At the r2SCAN+U fit to orders level, K$_{3}$Fe$_{2}$F$_{7}$ (I4/mmm, No. 139) shows a width of the magnon spectrum from mapping the energies of magnetic orders onto a spin model of 17 meV, a θ$_{CW}$ (fit to energies of magnetic configurations) of -139 K, a magnon velocity from energy mapping of 6.8 km/s and a molecular-field Néel point (fit to ordered spin states) of 133 K.
According to r2SCAN+U+rVV10 fit to orders, tetragonal BiCoO3 (P4mm) has a width of the magnon spectrum from mapping the energies of magnetic orders onto a spin model of 78 meV, a θ$_{CW}$ (fit to energies of magnetic configurations) of -712 K and a magnon velocity from energy mapping of 31.0 km/s.
According to r2SCAN+U fit to orders, K$_{2}$MgCoF$_{6}$ (P4/mmm, No. 123) has a width of the magnon spectrum from mapping the energies of magnetic orders onto a spin model of 24 meV, a θ$_{CW}$ (fit to energies of magnetic configurations) of -146 K, a magnon velocity from energy mapping of 10.4 km/s and a molecular-field Néel point (fit to ordered spin states) of 141 K.
At the r2SCAN+U fit to orders level, Rb$_{2}$FeF$_{6}$ (I4/mmm, No. 139) shows a width of the magnon spectrum from mapping the energies of magnetic orders onto a spin model of 2 meV, a θ$_{CW}$ (fit to energies of magnetic configurations) of 4 K and a spin-wave stiffness D from energy mapping of 3 meV Å².
At the r2SCAN+U fit to orders level, Mn2F5 (C2/m) shows a width of the magnon spectrum from mapping the energies of magnetic orders onto a spin model of 110 meV, a θ$_{CW}$ (fit to energies of magnetic configurations) of 347 K, a magnon velocity from energy mapping of 8.3 km/s and a molecular-field Néel point (fit to ordered spin states) of 460 K. In the lab, Mn2F5 (phase not stated) shows a Curie-Weiss temperature of -45 K (magnetic susceptibility).